Simulation summary

MACE-MPA-0 (machine-learned potential) gives YScInN3 [I4mm] (remark: without LO-TO splitting) a highest optical phonon frequency at Γ of 563 cm-1.

GW (G0W0 from PBE) gives CdHgZn2S4 [P3m1] (+2% biaxial strain parallel to (10-10)) a computed minimum direct band gap of 1.269 eV.

PBEsol predicts that Pb2SSe [P4/mmm] has a lattice parameter a of 4.244 Å, a c lattice constant of 6.003 Å, a calculated density of 8.069 g/cc and an avg. NN distance rNN of 3.001 Å.

r²SCAN gives a sheet of HfSiTe a lowest q = 0 optical phonon frequency ν_opt (minus sign if imaginary) of 59.52 cm-1.